Calculated properties

non-crystalline SiO2 with 4.1 surface OH groups per square nanometer, reaction [C2H3O2]* + Mo(cht)(CO)3 → [C2H3O2]Mo(cht)(CO)2* + CO (Mo(cht)(CO)3 = tricarbonyl(cycloheptatriene)molybdenum) at a full inhibitor layer of acetic acid (bound by AcOH + OH* → C2H3O2* + H2O; 3.4 per nm²), 1.45 nm² of surface per supercell / rev-vdW-DF2//r2SCAN+rVV10 (remark: not checked against measurements; one patch of a glass that a learned potential made; the slab has a lower form) / reaction energy (from the separated reactants to the adsorbed products) 0.58 eV / reaction energy (from the separated reactants to the separated products) 0.83 eV
atomic Cl adsorbed on fluorinated monoclinic ZrO2(001), with 7.5 bridging F per nm², coverage of 0.93 × 10¹⁴ cm⁻² / r2SCAN+rVV10 (remark: not checked against measurements) / adsorption energy (negative if bound) -1.10 eV / adsorption energy (against half a free Cl2 molecule) 0.21 eV
gaseous Cr(CO)5, name: pentacarbonylchromium / PBE0-D3(BJ)//ωB97X-D3(BJ) (remark: not checked against measurements) / adiabatic electron affinity 2.22 eV / anion vertical detachment energy 2.47 eV
the gas-phase dissociative electron attachment e⁻ + PMe2(iPr) → PMe2 + iPr⁻ / B2GP-PLYP-D3(BJ)//ωB97X-D3(BJ) (remark: not checked against measurements) / thermochemical threshold energy at 0 K 3.18 eV
Ir in place of one Ni atom 1.7 Å below the Ni/Si-terminated NiSi(111) surface, axes b < a < c / BEEF-vdW on rescaled rev-vdW-DF2 geometries (remark: the same calculation in rev-vdW-DF2 missed its lab check on pure metals) / substitution energy (Ir taken from solid Ir, Ni returned to ferromagnetic solid Ni) -0.42 eV / segregation energy (from the like site 4.0 Å deep, negative if this site is favored) -0.08 eV
gas-phase reaction Hf(CH3O)(MeCp)2(CH3) + cyclo[NHSiH2NHSiH2] → Hf(NHSiH2NHSiH2OCH3)(MeCp)2(CH3), second reactant: a molecular model of a silazane ring of two Si; surface modeled: silicon nitride / ωB97M-V//ωB97X-D3(BJ) (remark: not checked against measurements; a structure keeps a stray imaginary mode) / transition-state enthalpy at 298 K (relative to the separated reactants, singlet path, step 1 of 2) -13.7 kJ/mol
t-BaTiO3(001) (space group P4mm) between TiC(001) electrodes in short circuit, 16 cation planes thick, ending in TiO2 below and BaO above, rock-salt TiC strained to fit the film, abrupt single-domain model / PBEsol on r2SCAN+rVV10 geometries (remark: not checked against measurements; the electrode is strained by up to 8.2%; a band edge may be pinned at the Fermi level; sensitive to the k-mesh; carriers spilled into the film in r2SCAN+rVV10, so barriers and fields reflect a pinned band edge, not the interface; such voltages were far off in lab checks, mostly with the wrong sign) / built-in voltage (top electron barrier minus bottom, at zero displacement field) -0.24 V
the reaction MoOBr* → MoBr* + O* on Si-terminated Mo3Si(110) / rev-vdW-DF2 (remark: this method puts whole depositions too far uphill) / reaction energy (each species adsorbed separately) 0.31 eV
BaAlGeF (P4/nmm), structure optimized with r2SCAN / r2SCAN + Boltzmann transport with a constant mean free path (remark: not checked against measurements) / transverse orbital magnetoresistance Δρ/ρ (averaged over three axes, with field times mean free path at 100 T nm) 7.2 % / transverse orbital magnetoresistance Δρ/ρ (averaged over three axes, with field times mean free path at 1000 T nm) 210 % / longitudinal orbital magnetoresistance Δρ/ρ (averaged over three axes, with field times mean free path at 100 T nm) 4.9 % / longitudinal orbital magnetoresistance Δρ/ρ (averaged over three axes, with field times mean free path at 1000 T nm) 35 %
BaRu2Ge2 (Fddd), r²SCAN geometry, a < b < c setting / r2SCAN + SOC / ballistic conductance per area (across the (111) plane) 0.140 ×10¹⁵ S/m²
free-standing (100) slab of nonpolar orthorhombic (Pbcn) Hf0.5Zr0.5O2 with 8 cation layers, orientation given in the axes of a 4.9 × 5.7 × 5.2 Å cell, Hf planes alternating with Zr planes, both faces clean / r2SCAN+rVV10 (remark: not checked against measurements) / mean bond length of O bound to 2 cations (at the surface) 1.97 Å / mean Bader charge of O bound to 2 cations (at the surface) -1.23 e / mean bond length of O bound to 3 cations (at the surface) 2.08 Å / mean Bader charge of O bound to 3 cations (at the surface) -1.32 e
gas-phase dissociative ionization e⁻ + Mn(MeCp)(CO)2 → Mn(MeCp)(CO)⁺ + CO + 2 e⁻ / PBE0-D3(BJ)//ωB97X-D3(BJ) (remark: not checked against measurements; a ground state's spin is unsure) / thermochemical threshold energy at 0 K 7.22 eV
amorphous In-Ga-Zn oxide (In:Ga:Zn = 2:1:1), O atom (bonded to 3 In; 3.53 Å from the defect) at an O vacancy holding two H (charge 0; as two H on metals; the missing O was bonded to 3 In and 1 Zn; nearest metals In at 2.0 Å, In at 2.2 Å, In at 2.3 Å, Zn at 3.1 Å and Ga at 3.6 Å) / r²SCAN (remark: such values missed their lab check; a learned potential made the glass) / quadrupole coupling C_Q of ¹⁷O 3.29 MHz / field-gradient asymmetry η 0.45
Si, Bi_Si defect, q = +1 / HSE06 (partly with r2SCAN force constants) + T-matrix (remark: not checked against measurements; from a small supercell, whose images affect the defect strongly) / resonant phonon-scattering frequency 2.1 THz
4-cation-layer rutile (P42/mnm) TiO2(101) slab in vacuum, adsorbate-free / r2SCAN+rVV10 (remark: not checked against measurements) / mean bond length of O bound to 2 cations (at the surface) 1.83 Å / mean Bader charge of O bound to 2 cations (at the surface) -1.10 e / mean bond length of O bound to 3 cations (at the surface) 2.01 Å / mean Bader charge of O bound to 3 cations (at the surface) -1.21 e
gas-phase dissociative electron attachment e⁻ + Fe(allyl) → Fe⁻ + allyl / ωB97M-V//ωB97X-D3(BJ) (remark: not checked against measurements; unsure, as CCSD(T) disagrees; a ground state's spin is unsure) / thermochemical threshold energy at 0 K 0.98 eV
N_Se in free-standing monolayer Janus 2H-MoSSe / HSE (remark: such values missed their lab check) / transition level above valence band (+1/0) -0.04 eV / transition level below conduction band (+1/0) 2.15 eV / transition level relative to the vacuum level (+1/0) -6.11 eV / transition level above valence band (0/-1) 1.00 eV / transition level below conduction band (0/-1) 1.10 eV / transition level relative to the vacuum level (0/-1) -5.07 eV
neutral S atom interacting with a neutral Ta atom in vacuum, lowest state found, referenced to the free atoms / scalar-relativistic ωB97M-V (remark: not checked against measurements) / interaction energy (0.6 Å apart) 877.8 eV / interaction energy (0.7 Å apart) 517.0 eV / interaction energy (0.8 Å apart) 318.5 eV
gas-phase ion-pair formation e⁻ + TMCTS → C4H15O4Si4⁺ (SMILES C[Si]1O[SiH](C)O[SiH](C)O[SiH](C)O1) + H⁻ + e⁻, parent molecule: 2,4,6,8-tetramethylcyclotetrasiloxane / PBE0-D3(BJ)//ωB97X-D3(BJ) (remark: not checked against measurements) / thermochemical threshold energy at 0 K 9.07 eV
a-Si3N4 surface bearing 4.3 NH2 groups and 4.3 NH groups per nm², bis(ethylcyclopentadienyl)ruthenium adsorbed on a full inhibitor layer of HCOOH (bound by HCOOH + NH2* → CHO2* + NH3; 4.3 per nm²), surface cell area 1.16 nm², p = 10 Pa / transition-state theory on rev-vdW-DF2//r2SCAN+rVV10 (remark: not checked against measurements; one patch of a glass that a learned potential made; the slab has a lower form; with estimated vibrations) / log10 of the equilibrium fractional coverage by the intact molecule, ignoring reactions (250 °C) -5.8
ZrO2 (Pca2₁) doped with Si at 6.25% of the cation sublattice, (111) thin film, in-plane biaxial strain 0%, one Zr30Si2O64 quasirandom supercell, homogeneous ferroelectric switching along the polar/spacer layer-exchange path / r2SCAN+rVV10 / mean travel of the anions relative to the cations 0.437 Å / effective charge of an anion over its travel -1.96 e
the gas-phase dissociative electron attachment e⁻ + TeO2Cl2 → TeO2Cl + Cl⁻ / CCSD(T)//ωB97X-D3(BJ) (remark: not checked against measurements) / thermochemical threshold energy at 0 K -1.11 eV
distorted form of the adsorbate-free c-TaN(100) surface, O atom (bonded to Ta of the surface) of reacted N2O (split into N2 (on Ta) and O (on Ta)), coverage 0.65 × 10¹⁴ cm⁻² / PBEsol ΔSCF on r2SCAN+rVV10 geometries (remark: not checked against measurements; the thin slab distorts; the surface is metastable, as it has a lower form; the slab is probably too thin, so it may be 0.4 eV off; other products may be lower) / core-level O 1s binding-energy shift (relative to O bonded to N in gaseous N2O, after adding the adsorbate-free surface's work function) -8.23 eV
entrance-channel complex of the gas-phase RhCl(PF3)2 + Zn(C2H5)2 → Rh(C2H5)(PF3)2 + Zn(C2H5)Cl exchange reaction, 2S+1 = 1 / ωB97X-D3(BJ) / Zn-Cl distance (bond that the reaction forms) 2.61 Å / Zn-Cl Mayer bond order (bond that the reaction forms) 0.24
Y on the Hf sublattice paired with a missing O atom at the 180° ferroelectric domain wall on (010) in polar orthorhombic (Pca2₁) Hf0.5Zr0.5O2, with the tetragonal pattern reversed and the polar layers in register, which is locally Pbca, cations ordered in planes that alternate along c, charge +1, defect at (0, 0, 0) and (-0.25, -0.25, -0.25) of the non-polar parent's cell, 3-fold O site, one defect per 53 Å² of wall / PBEsol on r2SCAN+rVV10 geometries (remark: not checked against measurements; uncorrected for its images' field, which can attract the wall) / binding energy to the wall (positive if they attract) -0.012 eV / size of its energy difference between the two domains 0.642 eV
F-43m SiGe host with thallium incorporated at 3.12% of the silicon lattice positions (7.3×10²⁰ cm⁻³), ordered alloy, periodic dopants in charge state q = 0, undoped lattice parameters from r2SCAN, w/o SOC / LAK on r2SCAN geometries (remark: not checked against measurements) / number of free holes per dopant 1
MoCl3 on the Si-terminated (110) surface of Mo5Si3 / RPBE//rev-vdW-DF2 (remark: the same calculation in rev-vdW-DF2 missed its lab check on binding energies) / harmonic free energy of adsorption at 10 Pa (200 °C) -1.74 eV / harmonic free energy of adsorption at 10 Pa (300 °C) -1.44 eV / harmonic free energy of adsorption at 10 Pa (400 °C) -1.15 eV
amorphous Si2N2O (1.7 NH2/nm², 3.4 OH/nm², 3.4 NH/nm²), Si3H8 adsorbed, surface cell area 1.18 nm², p = 10 Pa / transition-state theory on rev-vdW-DF2//r2SCAN+rVV10 (remark: not checked against measurements; one patch of a glass that a learned potential made; the slab has a lower form) / log10 of the equilibrium fractional coverage by the intact molecule, ignoring reactions (250 °C) -9.0
InGaZnO4 (amorphous, low density, 5.24 g/cm³), Ga atom (bonded to 4 O at 1.82 to 1.89 Å) (the highest in coupling of 3 such), pristine, quenched model 7 / LAK on r2SCAN geometries (remark: such values missed their lab check; a learned potential made the glass) / quadrupole coupling C_Q of ⁷¹Ga 34.2 MHz
a bilayer of WSSe (S-W-Se from the bottom) in AbA BaB stacking, sites lettered from the bottom, anions in capitals / rev-vdW-DF2 (remark: not checked against measurements) / electrostatic potential step (vacuum above minus below) 1365.5 mV / interlayer shear mode of rigid layers 16.7 cm-1 / interlayer breathing mode of rigid layers 28.9 cm-1
bare W(110), tetrakis(dimethylamido)zirconium adsorbed on a full inhibitor layer of acetylacetone (enol) (bound by Hacac → C5H7O2* + ½ H2; 2.7 per nm²), less one molecule per cell,, 1.48 nm² cell / r2SCAN+rVV10 (remark: not checked against measurements) / molecular adsorption energy (negative if bound) -0.91 eV
gas-phase reaction GeEt2 → GeEt + Et / CCSD(T)//PBE0-D3(BJ) / bond dissociation enthalpy at 298 K 256.7 kJ/mol